Computed values

With r2SCAN+U, we obtain for Na2CaCuF6 (space group P21/c) a mean Bader basin volume (Na) of 8.3 Å³, a mean Bader basin volume (Ca) of 11.5 Å³, a mean Bader basin volume (Cu) of 9.1 Å³ and a mean Bader basin volume (F) of 15.3 Å³.
Calculations on triclinic C13H14ClNO7S (space group P-1, triclinic) with r2SCAN+rVV10 yield a mean Bader basin volume (C) of 8.8 Å³, a mean Bader basin volume (H) of 6.2 Å³, a mean Bader basin volume (O) of 16.0 Å³, a mean Bader basin volume (N) of 15.8 Å³, a mean Bader basin volume (S) of 5.5 Å³ and a mean Bader basin volume (Cl) of 31.1 Å³.
With r2SCAN+rVV10, we obtain for monoclinic GeRb2Se3 (space group C2/m, monoclinic) a mean Bader basin volume (Rb) of 29.7 Å³, a mean Bader basin volume (Ge) of 16.0 Å³ and a mean Bader basin volume (Se) of 42.0 Å³.
With DFT (r2SCAN), we obtain for Y4Pt2Ga5 (space group P2/m) a mean Bader basin volume (Y) of 15.8 Å³, a mean Bader basin volume (Pt) of 25.4 Å³ and a mean Bader basin volume (Ga) of 24.1 Å³.
With DFT (r2SCAN), we obtain for tetragonal MnPt2Ti (space group P4/mmm, tetragonal) a mean Bader basin volume (Ti) of 9.3 Å³, a mean Bader basin volume (Mn) of 10.9 Å³ and a mean Bader basin volume (Pt) of 19.5 Å³.
Calculations on C23H22BrN3O3 (space group P1) with r2SCAN+rVV10 yield a mean Bader basin volume (C) of 9.6 Å³, a mean Bader basin volume (H) of 6.2 Å³, a mean Bader basin volume (O) of 16.5 Å³, a mean Bader basin volume (N) of 12.9 Å³ and a mean Bader basin volume (Br) of 37.5 Å³.
With r2SCAN+rVV10, we obtain for monoclinic Cd2Fr2S3 (space group C2/m, monoclinic) a mean Bader basin volume (Fr) of 42.1 Å³, a mean Bader basin volume (Cd) of 20.2 Å³ and a mean Bader basin volume (S) of 32.4 Å³.
Calculations on cubic C4CoLiO4 (space group P-43m, cubic) with DFT (r2SCAN) yield a mean Bader basin volume (Li) of 3.2 Å³, a mean Bader basin volume (Co) of 14.1 Å³, a mean Bader basin volume (C) of 14.4 Å³ and a mean Bader basin volume (O) of 21.9 Å³.